Computed values

Calculations on Ag interfacial diffusion along the coincidence boundary between Cu(111) and 3C-SiC(111) terminated by Si (near-coincidence 13:9 cell, rotated through 13.9°, SiC layer under -1.4% and -1.4% in-plane strain) with DFT (r2SCAN) (remark: this method missed its lab check; an idealized interface) yield an E$_{a}$ along [$\bar{1}$01], with any defect formation energy included of 1.55 eV, an E$_{a}$ along [1$\bar{2}$1], with any defect formation energy included of 1.55 eV, a change in diffusion activation energy from bulk to boundary (direction of lowest activation energy) of -0.25 eV and an E$_{a}$,gb(min) − E$_{a}$,bulk + ΔE$_{seg}$ of -0.33 eV.